Computed values

Crystal; Symmetry; System; Functional; Result
Ru; #194; ordered alloy with Co substituting for 1 of 16 Ru atoms, Ru₁₅Co (P6̄m2), uncharged cell; DFT-r2SCAN; "average lattice parameter a referred to the host unit cell 2.693 Å; average lattice parameter c referred to the host unit cell 4.242 Å; Co magnetic moment 1.27 μ_B"
W; #229; ordered alloy with Pb substituting for 1 of 16 W atoms, charge-neutral W₁₅Pb cell with Pm-3m symmetry; DFT-r2SCAN; average lattice parameter a referred to the host unit cell 3.191 Å